Computed values

1. Al₃Co₂Zn [P4/mmm]: r2SCAN cobalt 3d density of states at the Fermi energy per eV per cobalt atom 0.27, zinc 3d density of states at the Fermi energy per eV per zinc atom 0.011, aluminum 3p density of states at the Fermi energy per eV per aluminum atom 0.15
2. CaRhPdGe2 [I-4m2]: r2SCAN calcium 3d density of states at the Fermi energy per eV per calcium atom 0.33, rhodium 4d density of states at the Fermi energy per eV per rhodium atom 0.77, palladium 4d density of states at the Fermi energy per eV per palladium atom 0.40, germanium 4s density of states at the Fermi energy per eV per germanium atom 0.032, germanium 4p density of states at the Fermi energy per eV per germanium atom 0.43
3. Pu3Br3Cl4 [I-43d]: r2SCAN+U plutonium 6d density of states at the Fermi energy per eV per plutonium atom 0.038, plutonium 5f density of states at the Fermi energy per eV per plutonium atom 3.91, bromine 4p density of states at the Fermi energy per eV per bromine atom 0.029, chlorine 3p density of states at the Fermi energy per eV per chlorine atom 0.029
4. B₄CrZr [Cmmm]: r2SCAN zirconium 4d density of states at the Fermi energy per eV per zirconium atom 0.31, chromium 3d density of states at the Fermi energy per eV per chromium atom 0.73, boron 2p density of states at the Fermi energy per eV per boron atom 0.057
5. C₃Ce₂Ni₅ [P4/mbm]: r2SCAN cerium 5d density of states at the Fermi energy per eV per cerium atom 0.21, cerium 4f density of states at the Fermi energy per eV per cerium atom 2.39, nickel 3d density of states at the Fermi energy per eV per nickel atom 0.28, carbon 2p density of states at the Fermi energy per eV per carbon atom 0.11
6. SrZnSi [C2/m]: r2SCAN strontium 4d density of states at the Fermi energy per eV per strontium atom 0.17, zinc 3d density of states at the Fermi energy per eV per zinc atom 0.004, silicon 3p density of states at the Fermi energy per eV per silicon atom 0.11
7. CaPtSr₃ [C2/c]: r2SCAN+rVV10 strontium 4d density of states at the Fermi energy per eV per strontium atom 0.53, calcium 3d density of states at the Fermi energy per eV per calcium atom 0.30, platinum 5d density of states at the Fermi energy per eV per platinum atom 0.040
8. KO₂₂P₂W₆ [Pm]: r2SCAN+U tungsten 5d density of states at the Fermi energy per eV per tungsten atom 0.18, phosphorus 3p density of states at the Fermi energy per eV per phosphorus atom 0.003, oxygen 2p density of states at the Fermi energy per eV per oxygen atom 0.010
9. LaY2Pd2AgIn3 [Amm2]: r2SCAN lanthanum 5d density of states at the Fermi energy per eV per lanthanum atom 0.81, lanthanum 4f density of states at the Fermi energy per eV per lanthanum atom 0.084, yttrium 4d density of states at the Fermi energy per eV per yttrium atom 0.72, palladium 4d density of states at the Fermi energy per eV per palladium atom 0.13, silver 4d density of states at the Fermi energy per eV per silver atom 0.056, indium 5s density of states at the Fermi energy per eV per indium atom 0.034
10. Au₄La₃Zn₄ [Immm]: r2SCAN lanthanum 5d density of states at the Fermi energy per eV per lanthanum atom 0.93, lanthanum 4f density of states at the Fermi energy per eV per lanthanum atom 0.13, gold 5d density of states at the Fermi energy per eV per gold atom 0.054, zinc 3d density of states at the Fermi energy per eV per zinc atom 0.007
11. Co₈Cu [I4/mmm]: r2SCAN cobalt 3d density of states at the Fermi energy per eV per cobalt atom 0.57, copper 3d density of states at the Fermi energy per eV per copper atom 0.15
12. Cr₅HgSe₈ [C2/m]: r2SCAN mercury 5d density of states at the Fermi energy per eV per mercury atom 0.003, chromium 3d density of states at the Fermi energy per eV per chromium atom 0.21, selenium 4p density of states at the Fermi energy per eV per selenium atom 0.32
13. B₁₈Ba₂La [P4/mmm]: r2SCAN barium 5d density of states at the Fermi energy per eV per barium atom 0.11, lanthanum 5d density of states at the Fermi energy per eV per lanthanum atom 0.30, lanthanum 4f density of states at the Fermi energy per eV per lanthanum atom 0.083, boron 2p density of states at the Fermi energy per eV per boron atom 0.034
14. Au3Ga2Bi [Pmmn]: r2SCAN gold 5d density of states at the Fermi energy per eV per gold atom 0.083, gallium 4s density of states at the Fermi energy per eV per gallium atom 0.073, gallium 4p density of states at the Fermi energy per eV per gallium atom 0.27, bismuth 6s density of states at the Fermi energy per eV per bismuth atom 0.020, bismuth 6p density of states at the Fermi energy per eV per bismuth atom 0.60
15. GeSiY₂Zn₂ [Pmmn]: r2SCAN yttrium 4d density of states at the Fermi energy per eV per yttrium atom 0.99, zinc 3d density of states at the Fermi energy per eV per zinc atom 0.016, germanium 4s density of states at the Fermi energy per eV per germanium atom 0.003, germanium 4p density of states at the Fermi energy per eV per germanium atom 0.12, silicon 3p density of states at the Fermi energy per eV per silicon atom 0.13
16. CNSn₂Zr₄ [P3̄m1]: r2SCAN zirconium 4d density of states at the Fermi energy per eV per zirconium atom 0.51, tin 5s density of states at the Fermi energy per eV per tin atom 0.027, tin 5p density of states at the Fermi energy per eV per tin atom 0.23, carbon 2p density of states at the Fermi energy per eV per carbon atom 0.055, nitrogen 2p density of states at the Fermi energy per eV per nitrogen atom 0.078
17. BaSi₂ [P6/mmm]: r2SCAN barium 5d density of states at the Fermi energy per eV per barium atom 0.53, silicon 3p density of states at the Fermi energy per eV per silicon atom 0.37
18. Ti6AuC4 [Cmcm]: r2SCAN titanium 3d density of states at the Fermi energy per eV per titanium atom 0.52, gold 5d density of states at the Fermi energy per eV per gold atom 0.14, carbon 2p density of states at the Fermi energy per eV per carbon atom 0.066
19. Au₄GeIn₂ [P1̄]: r2SCAN gold 5d density of states at the Fermi energy per eV per gold atom 0.092, indium 5s density of states at the Fermi energy per eV per indium atom 0.13, indium 5p density of states at the Fermi energy per eV per indium atom 0.37, germanium 4s density of states at the Fermi energy per eV per germanium atom 0.086, germanium 4p density of states at the Fermi energy per eV per germanium atom 0.45
20. La₃Mo₂N₆ [I4/mmm]: r2SCAN lanthanum 5d density of states at the Fermi energy per eV per lanthanum atom 0.24, lanthanum 4f density of states at the Fermi energy per eV per lanthanum atom 0.094, molybdenum 4d density of states at the Fermi energy per eV per molybdenum atom 0.99, nitrogen 2p density of states at the Fermi energy per eV per nitrogen atom 0.18
21. La2Pd4Pt2Ge [I4/mmm]: r2SCAN lanthanum 5d density of states at the Fermi energy per eV per lanthanum atom 0.21, lanthanum 4f density of states at the Fermi energy per eV per lanthanum atom 0.047, palladium 4d density of states at the Fermi energy per eV per palladium atom 0.20, platinum 5d density of states at the Fermi energy per eV per platinum atom 0.26, germanium 4s density of states at the Fermi energy per eV per germanium atom 0.007, germanium 4p density of states at the Fermi energy per eV per germanium atom 0.52
22. TaMo2Fe9 [R-3m]: r2SCAN tantalum 5d density of states at the Fermi energy per eV per tantalum atom 0.99, molybdenum 4d density of states at the Fermi energy per eV per molybdenum atom 1.13, iron 3d density of states at the Fermi energy per eV per iron atom 0.59
23. Yb5Sn3 [I4/mcm]: r2SCAN ytterbium 5d density of states at the Fermi energy per eV per ytterbium atom 0.23, ytterbium 4f density of states at the Fermi energy per eV per ytterbium atom 2.34, tin 5s density of states at the Fermi energy per eV per tin atom 0.006, tin 5p density of states at the Fermi energy per eV per tin atom 0.20
24. In₂LaY [P4/mmm]: r2SCAN lanthanum 5d density of states at the Fermi energy per eV per lanthanum atom 0.71, lanthanum 4f density of states at the Fermi energy per eV per lanthanum atom 0.072, yttrium 4d density of states at the Fermi energy per eV per yttrium atom 0.60, indium 5s density of states at the Fermi energy per eV per indium atom 0.053, indium 5p density of states at the Fermi energy per eV per indium atom 0.23
25. AlNb₂Zn₂ [Cmmm]: r2SCAN niobium 4d density of states at the Fermi energy per eV per niobium atom 0.93, zinc 3d density of states at the Fermi energy per eV per zinc atom 0.019, aluminum 3p density of states at the Fermi energy per eV per aluminum atom 0.12
26. Au₂Cu₄Zn [I4/mmm]: r2SCAN copper 3d density of states at the Fermi energy per eV per copper atom 0.10, gold 5d density of states at the Fermi energy per eV per gold atom 0.072, zinc 3d density of states at the Fermi energy per eV per zinc atom 0.005
27. CuGaIrZn [F4̄3m]: r2SCAN iridium 5d density of states at the Fermi energy per eV per iridium atom 0.64, copper 3d density of states at the Fermi energy per eV per copper atom 0.12, zinc 3d density of states at the Fermi energy per eV per zinc atom 0.013, gallium 4s density of states at the Fermi energy per eV per gallium atom 0.054, gallium 4p density of states at the Fermi energy per eV per gallium atom 0.38
28. Ag₂Cu₃Pd₆ [R3̄m]: r2SCAN palladium 4d density of states at the Fermi energy per eV per palladium atom 0.78, copper 3d density of states at the Fermi energy per eV per copper atom 0.11, silver 4d density of states at the Fermi energy per eV per silver atom 0.053
29. Ti₂V [P2₁/m]: r2SCAN titanium 3d density of states at the Fermi energy per eV per titanium atom 1.02, vanadium 3d density of states at the Fermi energy per eV per vanadium atom 0.80
30. CrGaTa [Imma]: r2SCAN tantalum 5d density of states at the Fermi energy per eV per tantalum atom 0.83, chromium 3d density of states at the Fermi energy per eV per chromium atom 0.67, gallium 4s density of states at the Fermi energy per eV per gallium atom 0.011, gallium 4p density of states at the Fermi energy per eV per gallium atom 0.13
31. Sr2Ca2Mg3 [Cmmm]: r2SCAN strontium 4d density of states at the Fermi energy per eV per strontium atom 0.96, calcium 3d density of states at the Fermi energy per eV per calcium atom 0.77
32. AlNi₈ [I4/mmm]: r2SCAN nickel 3d density of states at the Fermi energy per eV per nickel atom 0.85, aluminum 3p density of states at the Fermi energy per eV per aluminum atom 0.16